rVV10 predicts that C₇H₄Br₂Se (P2₁/m) (remark: without LO-TO splitting) has a highest-frequency Γ mode without LO–TO splitting of 3117 cm-1.
DFT (PBEsol) gives Cs2PF6 (Fm-3m) (remark: without LO-TO splitting) a highest-frequency Γ mode without LO–TO splitting of 513 cm-1.
HSEsol gives intermetallic Hf₃Mn₂Ag (P4/mmm) (remark: without LO-TO splitting) a highest-frequency Γ mode without LO–TO splitting of 279 cm-1.
DFT (PBEsol) predicts that intermetallic LaNi₂Ga (P6₃/mmc) (remark: without LO-TO splitting) has a highest-frequency Γ mode without LO–TO splitting of 248 cm-1.
DFT (PBEsol) predicts that Au2Ga (Fm-3m) (remark: without LO-TO splitting) has a highest-frequency Γ mode without LO–TO splitting of 181 cm-1.
SevenNet-0 (machine-learned potential) gives Ba2AuO2F (R-3m) (remark: without LO-TO splitting) a highest-frequency Γ mode without LO–TO splitting of 564 cm-1.
HSEsol predicts that Ba2SrTlO (P4/mmm) (remark: without LO-TO splitting) has a highest-frequency Γ mode without LO–TO splitting of 246 cm-1.
MACE-MPA-0+D3(BJ) (machine-learned potential) gives C₆H₁₆Cu₂N₂O₁₂ (P1̄) (remark: without LO-TO splitting) a highest-frequency Γ mode without LO–TO splitting of 3384 cm-1.
DFT (PBEsol) gives intermetallic ScPt₆Ag (P4/mmm) (remark: without LO-TO splitting) a highest-frequency Γ mode without LO–TO splitting of 253 cm-1.
PET-OMat-S (machine-learned potential) gives the cobalt palladium silicide Co₂PdSi₂ (P3m1) (remark: without LO-TO splitting) a highest-frequency Γ mode without LO–TO splitting of 383 cm-1.
DFT (PBEsol) gives the iron tin tantalum oxide FeSn₂TaO₈ (Immm) (remark: not the ground state; without LO-TO splitting) a highest-frequency Γ mode without LO–TO splitting of 786 cm-1.
DFT (r2SCAN) gives Ga₂NSb (P3m1) (under 10 GPa) (remark: without LO-TO splitting) a highest-frequency Γ mode without LO–TO splitting of 616 cm-1.